Hf3NbAl2C2 [P3m1]; GGA-PBEsol; shear modulus: 113 GPa; Young's modulus: 272 GPa
Ba2YGaTe5 [Cmc21]; r2SCAN+rVV10; shear modulus: 17 GPa; Young's modulus: 44 GPa
In3S2 [R-3m]; r2SCAN+rVV10; shear modulus: 21 GPa; Young's modulus: 54 GPa
magnesium chromate [Cmcm]; r2SCAN+U; shear modulus: 48 GPa; Young's modulus: 118 GPa
defect chalcopyrite mercury gallium selenide [I-4]; r²SCAN; shear modulus: 21 GPa; Young's modulus: 53 GPa
Sc3Ir3Ge2B [P-62m]; r²SCAN; shear modulus: 105 GPa; Young's modulus: 263 GPa
Ba2HfTiO6 [P4/mmm]; r²SCAN; shear modulus: 113 GPa; Young's modulus: 280 GPa
AsI7 [P-421m]; r2SCAN+rVV10; shear modulus: 3 GPa; Young's modulus: 7 GPa